First-principles data

Task: estimate the r²SCAN result for an O atom (bonded to 1 In and 2 Zn; 3.49 Å from the defect) at an O vacancy holding one H (charge +1; as H on metal; the missing O was bonded to 3 In and 1 Ga; nearest metals In at 2.0 Å, In at 2.2 Å, In at 2.3 Å, Ga at 2.8 Å and Zn at 3.2 Å) in amorphous indium gallium zinc oxide with an atomic ratio of In:Ga:Zn = 3:1:2 (remark: such values missed their lab check; a learned potential made the glass).
Answer: ¹⁷O quadrupole coupling C_Q (eQV_zz/h) 4.30 MHz and quadrupole asymmetry parameter η 0.56

Task: estimate the HSE06 on r2SCAN geometries result for an O atom (bonded to 2 In and 1 Ga; 3.16 Å from the defect) at an O vacancy (charge 0; the missing O was bonded to 4 In; nearest metals In at 1.8 Å, In at 2.2 Å, In at 2.3 Å, In at 2.4 Å and Ga at 3.6 Å) in a-In-Ga-O (cation ratio In:Ga = 3:1) (remark: such values missed their lab check; a learned potential made the glass).
Answer: ¹⁷O quadrupole coupling C_Q (eQV_zz/h) 5.82 MHz

Task: estimate the r2SCAN with semicore states result for an O atom (bonded to 3 In and 1 Zn at 2.09 to 2.30 Å) in a-In-Zn-O (cation ratio In:Zn = 1:2) (defect-free, quenched sample 2) (remark: such values missed their lab check; a learned potential made the glass).
Answer: ¹⁷O quadrupole coupling C_Q (eQV_zz/h) -2.00 MHz

Task: estimate the LAK on r2SCAN geometries result for an O atom (bonded to 1 In, 2 Ga and 1 Zn; 3.24 Å from the defect) at interstitial H (charge -1; as H on metal; nearest metals In at 1.9 Å, In at 2.0 Å, In at 2.8 Å, In at 3.1 Å and In at 3.4 Å) in amorphous indium gallium zinc oxide with an atomic ratio of In:Ga:Zn = 2:2:1 (remark: such values missed their lab check; a learned potential made the glass; usually not the lowest form at this charge).
Answer: ¹⁷O quadrupole coupling C_Q (eQV_zz/h) 1.18 MHz